Calculated properties

At the PBEsol level, Mg3TiRh4 (R-3m, No. 166) (remark: without LO-TO splitting) shows a highest zone-center phonon frequency of 330 cm-1.
At the r2SCAN level, YScIn2N4 (P4mm, No. 99) (+1% (001) biaxial strain) (remark: without LO-TO splitting) shows a highest zone-center phonon frequency of 634 cm-1.